{"formula": "monoclinic ordered Cd₀.₇₅Hg₀.₂₅S₀.₇₅Se₀.₂₅", "sg": "Pm, #6", "xc": "PBE", "calculated band gap [eV]": 0.49}
{"formula": "LaYAl2O6", "sg": "P-3m1", "xc": "SCAN", "remark": "doubtful: it includes the strain energy of another functional's geometry", "formation energy [eV/atom]": -3.52}
{"formula": "β-MoSi₂", "xc": "PET-OMat-S (machine-learned potential)", "shear modulus (Hill average) [GPa]": 136.9, "Young's modulus (Hill average) [GPa]": 333.8, "elastic constant C11 [GPa]": 381.4, "elastic constant C12 [GPa]": 74.38, "elastic constant C13 [GPa]": 126.1, "elastic constant C33 [GPa]": 370.8, "experiment": "MoSi2 (I4/mmm): Young's modulus = 407 GPa (ceramic, sintered); MoSi2 (tetragonal, I4/mmm): shear modulus = 164.8 GPa (sample density 5.991 g/cm3, about 96% dense)"}
{"formula": "orthorhombic TiVGa₅", "sg": "Pmc2₁, #26", "case": "biaxially strained by +1% in the (010) plane", "xc": "r2SCAN", "longest distance from V to its first shell of neighbours [Å]": 2.775, "strain normal to the (010) plane [%]": -0.476}
{"formula": "cubic BePr₃PSe₄", "sg": "P4̄3m, #215", "xc": "r2SCAN", "density of states at the Fermi level [states/eV per atom]": 2.575, "spin polarisation near the Fermi level [%]": 98.86, "largest spin moment on one atom [μB]": 1.924}
{"formula": "orthorhombic ScInAlN₃", "sg": "Imm2, #44", "xc": "PBE", "remark": "doubtful", "electron effective mass [m_e]": 0.22}
{"formula": "NaLiCu2Se2", "sg": "Immm", "xc": "PBEsol+D3(BJ)", "remark": "doubtful: it includes the strain energy of another functional's geometry", "formation energy [eV/atom]": -0.36}
{"formula": "monoclinic Li₄RuIrO₆", "sg": "C2, #5", "xc": "HSE06", "magnetic moment [μB/atom]": 0.25}
{"formula": "tetragonal ordered TiW₀.₅Mo₀.₅Al₆", "sg": "I4/mmm, #139", "case": "under an applied pressure of 3 GPa", "xc": "PBEsol", "volume [Å³/atom]": 14.8}
{"formula": "half-Heusler IrMnSb", "sg": "F-43m", "xc": "PBE", "bulk modulus [GPa]": 126}
{"formula": "monoclinic Ta₄VCN₄", "sg": "Cm, #8", "xc": "PBE", "calculated band gap [eV]": 0.00}
{"formula": "GeSi3O8", "sg": "C2", "case": "+1.2% biaxial strain in the (001) plane", "xc": "HSE06@PBE", "calculated band gap [eV]": 6.79}